Computed values

| Formula | Case | Method | Remark | Oxygen-17 quadrupolar coupling C_Q [MHz] | η_Q |
|---|---|---|---|---|---|
| low-density a-InGaZnO₄ model with ρ = 4.75 g·cm⁻³ | O atom (bonded to 3 In and 1 Zn; 2.37 Å from the defect) at interstitial H (charge -1; as H on metal; nearest metals Zn at 1.7 Å, In at 2.2 Å, In at 2.2 Å, Ga at 2.9 Å and In at 3.3 Å) | r2SCAN | such values missed their lab check; a learned potential made the glass; usually not the lowest form at this charge; includes a lasting rearrangement of the glass; the sign means little, as η is near 1 | -2.28 | 0.91 |